DFT results

Formula, Symmetry, Case, Method, Result
2H-MoS2, "P6_3/mmc, #194", iron at an interstitial site, HSE06, Fe–S nearest-neighbour bond length for charge +2 2.44 Å; Fe–S nearest-neighbour bond length for charge +1 2.17 Å; Fe–S nearest-neighbour bond length for charge 0 2.17 Å
2H-WS2, -, iron at an interstitial site, r2SCAN+rVV10, Fe–S nearest-neighbour bond length for charge +1 2.16 Å; Fe–S nearest-neighbour bond length for charge 0 2.12 Å